Calculated properties

r2SCAN+D3(BJ)-ATM run on monoclinic Mg2CdO3(010) slab in Cc, 10.1 Å thick film finished: calculated band gap = 2.21 eV
PBEsol run on Pt4AuZn10 in C2/m, neutral Au-on-Pt antisite (site 2 of 2), 45-atom cell, from the pure elements finished: formation energy = 0.60 eV
optB88-vdW run on Mg3YScCo2 in C2/m (remark: doubtful: it includes the strain energy of another functional's geometry) finished: energy of mixing from Mg3Y2Co2 and Mg3Sc2Co2 in the Cmmm structure = 14.36 meV/atom
HSE06 run on cubic ordered Ba0.5Sr0.5Al2 in F-43m, La substituting for Sr (LaSr), 1 out of 4 finished: density of states within about 0.4 eV of the Fermi level = 0.425 states/eV per atom
r2SCAN run on tetragonal FeCo8(100) slab in I4/mmm, 7.4 Å thick film finished: density of states within about 0.2 eV of the Fermi level = 0.940 states/eV per atom, spin polarisation near the Fermi level = -73.02 %, largest spin moment on one atom = 2.792 μB
HSE06 run on Co5Se8 in F-43m, (001) surface, 9.7 Å film finished: calculated band gap = 0.00 eV
PBEsol run on triclinic Li4Tl2Al2Se5S3 in P1 finished: hole mass (harmonic mean over directions) = 0.589 m_e, energy of mixing from Li2TlAlSe4 and Li2TlAlS4 in the I-4 structure = 2.188 meV/atom
r2SCAN run on monoclinic TiWO3(100) slab in C2/m, 20.8 Å thick film finished: mean distance to the nearest neighbour = 1.982 Å, distance between the film's outermost nuclei = 20.87 Å, shortest distance between two atoms = 1.788 Å